Crystal  Space group  System  Functional  Remark  Result
magnesium oxide  Fm$\bar{3}$m  pure shear stress on the (111) plane in the [11$\bar{2}$] direction  HSE06 on r2SCAN geometries  past the first instability in r2SCAN; on a coarse k-mesh that may miss the band edges  E$_g$ at σ$_{max}$(r2SCAN) 4.01 eV
Σ35 (513)[11-2] symmetric tilt grain boundary in diamond-cubic Si  -  -  HSE06 hybrid DFT  from thin grains and few k-points, so it can be tenths of an eV off  computed band gap E$_g$ 1.41 eV; highest occupied state energy referenced to the bulk valence-band maximum -0.03 eV; lowest unoccupied level measured from the bulk CBM 0.24 eV